r2SCAN meta-GGA predicts that Li<sub>4</sub>Cu<sub>2</sub>La<sub>3</sub> (space group #12) has a mass density of 4.234 g/cm^3, an average nearest-neighbour interatomic distance of 2.815 angstrom, an a-axis length of 14.39 angstrom, a length of lattice vector b of 3.878 angstrom, a c-axis lattice parameter of 9.907 angstrom and a β (conventional cell) of 125.8 deg.
DFT (PBEsol) predicts that PdCuAuIn (space group Pmmm) has a mass density of 12.71 g/cm^3, an average nearest-neighbour interatomic distance of 2.757 angstrom, an a-axis length of 3.826 angstrom, a length of lattice vector b of 3.971 angstrom, a c-axis lattice parameter of 4.142 angstrom and a mean Cu-site bond distance (CN = 12) of 2.815 angstrom.
r2SCAN meta-GGA predicts that HgTa<sub>3</sub>N (space group #63) has a mass density of 16.16 g/cm^3, an average nearest-neighbour interatomic distance of 2.281 angstrom, an a-axis length of 3.034 angstrom, a length of lattice vector b of 11.19 angstrom, a c-axis lattice parameter of 9.167 angstrom and a mean Hg-site bond distance (CN = 8) of 2.925 angstrom.
r2SCAN meta-GGA predicts that InTa<sub>2</sub> (space group #139) has a mass density of 13.80 g/cm^3, an average nearest-neighbour interatomic distance of 2.865 angstrom, an a-axis length of 3.494 angstrom, a c-axis lattice parameter of 9.401 angstrom and a mean In-site bond distance (CN = 10) of 2.997 angstrom.
r2SCAN meta-GGA predicts that Hf2CoNiSi2Ge2 (space group P1) (P1 order with 38% unlike pairs) has a mass density of 9.672 g/cm^3, an average nearest-neighbour interatomic distance of 2.441 angstrom, an a-axis length of 6.283 angstrom, a length of lattice vector b of 6.552 angstrom and a c-axis lattice parameter of 6.566 angstrom.
r2SCAN meta-GGA predicts that Ir<sub>2</sub>Ru<sub>4</sub>Nb<sub>3</sub>Hf<sub>3</sub> (space group #123) has a mass density of 13.46 g/cm^3, an average nearest-neighbour interatomic distance of 2.774 angstrom, an a-axis length of 4.624 angstrom, a c-axis lattice parameter of 9.247 angstrom and a mean Nb-site bond distance (CN = 8) of 2.779 angstrom.
r2SCAN meta-GGA predicts that AuNiZrSi<sub>2</sub> (space group #119) has a mass density of 8.766 g/cm^3, an average nearest-neighbour interatomic distance of 2.461 angstrom, an a-axis length of 3.850 angstrom, a c-axis lattice parameter of 10.30 angstrom and a mean Au-site bond distance (CN = 4) of 2.403 angstrom.
r2SCAN meta-GGA gives Rb3TaSeTe3 (space group R3m) a mass density of 4.421 g/cm^3, an average nearest-neighbour interatomic distance of 2.847 angstrom, an a-axis length of 12.63 angstrom, a c-axis lattice parameter of 7.337 angstrom and a mean Ta-site bond distance (CN = 4) of 2.571 angstrom.
r2SCAN+D3(BJ) gives Hf2Sn3S2Se8 (space group P3m1) a mass density of 6.188 g/cm^3, an average nearest-neighbour interatomic distance of 2.657 angstrom, an a-axis length of 3.764 angstrom and a mean Hf-site bond distance (CN = 6) of 2.642 angstrom.
DFT (PBEsol) gives Ge<sub>2</sub>OF<sub>2</sub> (space group #137) a mass density of 4.372 g/cm^3, an average nearest-neighbour interatomic distance of 1.961 angstrom, an a-axis length of 7.340 angstrom, a c-axis lattice parameter of 5.620 angstrom and a mean Ge-site bond distance (CN = 6) of 2.336 angstrom.
DFT (PBEsol) predicts that ordered Cd<sub>0.75</sub>Mg<sub>0.25</sub>S<sub>0.5</sub>Te<sub>0.5</sub> (space group #25) has a mass density of 4.920 g/cm^3, an average nearest-neighbour interatomic distance of 2.620 angstrom, an a-axis length of 4.373 angstrom, a length of lattice vector b of 4.376 angstrom, a c-axis lattice parameter of 12.01 angstrom and a mean Mg-site bond distance (CN = 4) of 2.622 angstrom.
r2SCAN meta-GGA predicts that TaLiO<sub>3</sub> (space group #227) has a mass density of 5.688 g/cm^3, an average nearest-neighbour interatomic distance of 2.097 angstrom, an a-axis length of 10.33 angstrom and a mean Li-site bond distance (CN = 6) of 2.586 angstrom. In the lab, TaLiO3 (trigonal, R3c) shows a density of 7.45 g/cm³ (single crystal, 298 K).